At the GGA-PBEsol level, Ag4O3 (I41/amd) (on the lattice of Cu4O3) shows a density of states within about 0.4 eV of the Fermi energy of 0.391 states/eV per atom. At the r²SCAN level, As1 F4 K1 (C2) shows a mean atomic volume of 17.0 A^3/atom. At the LDA level, Ti6InSn (P-6m2) shows a mean atomic volume of 16.8 A^3/atom. According to BLYP, Ag4 Te4 Ti1 (I-42m) (-1.5% biaxial strain in the (110) plane) has a mean atomic volume of 32.6 A^3/atom. At the r²SCAN level, Al5 As1 P4 (I-4m2) shows a transverse wave speed cT in a polycrystalline solid of 4.378 km s⁻¹ and an elastic Debye temperature θD of 525.6 K. At the r²SCAN level, rhombohedral BaBiO3 (R-3) (+1.6% uniaxial strain along [0001], other dimensions held) shows a theoretical lowest direct bandgap of 1.303 eV. At the PET-OMat-S (machine-learned potential) level, C1 Cr1 N2 Nb2 (Immm) shows an enthalpy of formation of -0.60 eV per atom. According to MN15, Pt1 S6 Zr2 (P-3m1) (+1% uniaxial strain along [1-100]) has a theoretical lowest direct bandgap of 3.533 eV. At the PET-OMAD-S (machine-learned potential) level, Ag1 Pd1 Zn3 (C2/c) (remark: without LO-TO splitting) shows a highest phonon wavenumber at q = 0 (without LO–TO splitting) of 218 cm-1. At the r²SCAN level, Cd5 Mg1 Te6 (R3) shows a D_calc of 5.341 g cm⁻³, a mean nearest-neighbour distance of 2.823 angstrom, an a-axis lattice constant of 8.004 angstrom, a length of lattice vector c of 22.73 angstrom and a mean distance between the tellurium site and the 4 closest atoms of 2.834 angstrom. At the GGA-PBEsol level, MoVAl6 (P4/mmm) shows a second-order elastic constant C33 of 271.4 GPa, a second-order elastic constant C44 of 102.7 GPa and a Poisson's ratio (Hill) of 0.243. At the PET-OMat-S (machine-learned potential) level, Ir1 La2 Te1 (R-3m) (remark: without LO-TO splitting) shows a highest phonon wavenumber at q = 0 (without LO–TO splitting) of 145 cm-1.